Crystal; Space group; Case; Method; Remark; Result
Mg2SnGeN4; Pmn21; In substitutional on Sn, 1 in 4; DFT-r2SCAN; -; "net spin moment of the cell 1 μB; largest spin moment on one atom 0.179 μB"
LaAlTa2O8; Cm; neutral antisite Al on the Ta sublattice (site 2 of 2), 24-atom cell; EV93; doubtful: the run may have ended in a false, metastable or unconverged electronic or spin state; "net spin moment of the cell 0.003 μB; largest spin moment on one atom 0.007 μB"
In4P2AsSb; Pm; neutral antisite Sb on the In sublattice (site 7 of 8), 32-atom cell; AM05; -; "net spin moment of the cell 0.074 μB; largest spin moment on one atom 0.013 μB"
MgAg2GeO4; I-4; Au substituting for Mg, 1 in 4; DFT-PBEsol; doubtful: the moment doesn't fit the electron count, so bands are partly filled on this k-mesh; "net spin moment of the cell 0.769 μB; largest spin moment on one atom 0.114 μB"
Cd5ZnS5Se; Cm; As substitutional on S (site 1 of 5), 6.67% As; r²SCAN+rVV10; -; "net spin moment of the cell 1 μB; largest spin moment on one atom 0.300 μB"
cubic tungsten trioxide; -; Cu substitutional on W, 12.5% Cu; PBEsol+SOC; doubtful: the moment doesn't fit the electron count, so bands are partly filled on this k-mesh; "net spin moment of the cell 1.816 μB; largest spin moment on one atom 0.122 μB; largest orbital moment on one atom, in size 0.005 μB"
ScZn2BiO6; R3; neutral Sc vacancy, 40-atom cell; r²SCAN+rVV10; -; "net spin moment of the cell 3 μB; largest spin moment on one atom 0.253 μB"
NiB2O4 (nickel metaborate); C2/c; Br substitutional on O (site 1 of 2), 6.25% Br; optB86b-vdW; not the ground state; "net spin moment of the cell 7 μB; largest spin moment on one atom 1.581 μB"
PbGaBO4; Pnma; neutral B vacancy, 28-atom cell; SOGGA; -; "net spin moment of the cell 3 μB; largest spin moment on one atom 0.711 μB"
UAl3 (uranium trialuminide); Pm-3m; Sn substitutional on Al, 1 in 24; DFT (LDA); "not the ground state; doubtful"; net spin moment of the cell 15.75 μB
Mn2Cr3GaS8; R-3m; neutral antisite Cr on the S sublattice (next to 2 Cr, 1 Ga and 1 Mn), 28-atom cell; DFT-r2SCAN; -; "net spin moment of the cell 1.998 μB; largest spin moment on one atom 4.236 μB"
Li2MgI4; Cmmm; Se substitutional on I (5-fold site), 1 in 16; DFT (LDA); -; "net spin moment of the cell 1 μB; largest spin moment on one atom 0.625 μB"
Li6PO5Br; F-43m; neutral P vacancy, 52-atom cell; AM05; -; "net spin moment of the cell 5.001 μB; largest spin moment on one atom 0.990 μB"
Cd4Al6O12S; I-43m; neutral Al vacancy, 46-atom cell; AM05; -; "net spin moment of the cell 3.001 μB; largest spin moment on one atom 0.518 μB"
LiSnBr3; -; neutral Li vacancy in a sheet, 20-atom cell; DFT-r2SCAN; -; "net spin moment of the cell 1 μB; largest spin moment on one atom 0.240 μB"
Rb2SrCaAs2; P-4m2; neutral antisite Rb on the Sr sublattice, 24-atom cell; DFT (LDA); -; "net spin moment of the cell 0.999 μB; largest spin moment on one atom 0.087 μB"
Ca2PbI6; P-31m; neutral interstitial H, 27-atom cell; r²SCAN+D3(BJ); -; net spin moment of the cell 1 μB
Sc2VO5; I-4; Sb substituting for V (4-fold site), 1 in 5; DFT-r2SCAN; -; "net spin moment of the cell 5 μB; largest spin moment on one atom 1.007 μB"
M-yttrium tantalate; C2/c; Ga substitutional on Ta, 1 in 4; DFT-PBEsol; -; "net spin moment of the cell 2 μB; largest spin moment on one atom 0.460 μB"
H6NC2OCl; P21/m; Si substitutional on N, 1 in 4; DFT-PBEsol; -; "net spin moment of the cell 1 μB; largest spin moment on one atom 0.652 μB"
TiSi5C6; R3; neutral Si vacancy (site 1 of 3), 48-atom cell; DFT-PBEsol; -; "net spin moment of the cell 2 μB; largest spin moment on one atom 0.376 μB"
Ga4Al4Se7S; P3m1; neutral antisite Se on the Ga sublattice (site 1 of 4), 48-atom cell; DFT (LDA); doubtful: the moment doesn't fit the electron count, so bands are partly filled on this k-mesh; "net spin moment of the cell 0.858 μB; largest spin moment on one atom 0.321 μB"
KAg3CdC6N6; P312; neutral Ag vacancy, 34-atom cell; DFT (LDA); -; "net spin moment of the cell 1 μB; largest spin moment on one atom 0.232 μB"
monoclinic barium iridate; C2/m; Sb substitutional on Ir (site 3 of 4), 1 in 6; HISS; -; "net spin moment of the cell 2 μB; largest spin moment on one atom 0.899 μB"
fcc Ir; Fm-3m; Co substituting for Ir, 3.7% Co; DFT-PBEsol; doubtful; "net spin moment of the cell 1.631 μB; largest spin moment on one atom 1.116 μB"
ZrCl2I2; P2/c; neutral interstitial Cu, 30-atom cell; N12; doubtful: a missing or small moment may come from starting with too little spin, or none; "net spin moment of the cell 0.000 μB; largest spin moment on one atom 0.000 μB"
InAlSb2; R3m; Ge substitutional on Al (site 2 of 2), 1 in 8; DFT (LDA); doubtful; "net spin moment of the cell 0.252 μB; largest spin moment on one atom 0.047 μB"
AgC4N3; Ima2; B substituting for C (site 3 of 3), 1 in 32; BEEF-vdW; -; "net spin moment of the cell 1.001 μB; largest spin moment on one atom 0.185 μB"
NbVO5; Pnma; Br substitutional on O (site 3 of 4), 1 in 20; mBEEF; -; "net spin moment of the cell 0.917 μB; largest spin moment on one atom 0.184 μB"
Co20Al3B6; Fm-3m; Br substitutional on B, 1 in 6; DFT-HSE06; doubtful; net spin moment of the cell 27.3 μB
beta1-trinickel silicide; -; Pd substitutional on Si, 1 in 8; DFT-PBEsol; doubtful: two programs disagree under PBEsol; net spin moment of the cell 0.476 μB
La2CrGa6; Fm-3m; neutral Ga-on-Cr antisite, 36-atom cell; DFT-r2SCAN; "not the ground state; doubtful"; net spin moment of the cell 6.486 μB